[r2SCAN meta-GGA] Cr3 Ga5 Sr1 [P3m1]: mean atomic volume = 18.5 Å³/atom
[r2SCAN meta-GGA] YSi5 [Pm]: mean atomic volume = 20.5 Å³/atom
[r2SCAN+rVV10] S3 Sc2 [P2_1/m]: total magnetic moment per atom = 0.00 μB per atom
[DFT (PBEsol)] As4 Cr1 V3 Zr4 [Pm]: incompressibility = 170 GPa
[r2SCAN+U] In2MoO5 [C2/c]: maximum magnetic moment on an individual atom = 1.12 μ_B, magnetisation μ0M = 0.00 T, ferromagnetic stabilization energy relative to the lowest competing magnetic order = -7 meV per magnetic atom
[r2SCAN meta-GGA] Ga3 La2 Mn3 Ni4 [P6/mmm], (10-11) surface: surface energy = 1.35 J m-2
[r2SCAN meta-GGA] Al1 Os2 Ta1 [Fm-3m], (110) surface: surface energy = 3.14 J m-2
[r2SCAN meta-GGA] B2 N1 Ti4 [Pmn2_1]: incompressibility = 210 GPa
[r2SCAN meta-GGA] Cr1 Nb6 O7 [R-3]: elastic shear modulus = 142 GPa, Young's modulus of elasticity = 358 GPa
[r2SCAN meta-GGA] Be1 N2 P1 [P2_1/c]: total magnetic moment per atom = 0.00 μB per atom
[HSE06 hybrid DFT] Ag9 Bi20 Cr1 Cs40 Na10 [P-1]: calculated energy band gap = 0.80 eV
[r2SCAN meta-GGA] CaZn2Cl6 [P-31m]: incompressibility = 45 GPa
[r2SCAN meta-GGA] Ge1 O2 Si2 [P4_2/mnm]: mean atomic volume = 18.0 Å³/atom
[r2SCAN+U] Ag1 F2 Mn1 O4 Sb1 [P2_1/c]: formation energy from the elements = -1.72 eV per atom
[DFT (PBEsol)] Fe7 Nb3 Zr2 [P-3m1]: maximum magnetic moment on an individual atom = 1.72 μ_B, magnetisation μ0M = 0.00 T, absolute spin polarisation at the Fermi level = 0.00 %, ferromagnetic stabilization energy relative to the lowest competing magnetic order = -14 meV per magnetic atom
[r2SCAN+rVV10] B2As [C2/m]: volumetric mass density = 4.19 g/cc, energy relative to the most stable decomposition products = 15 meV atom⁻¹, cohesive energy of the solid = 5.37 eV per atom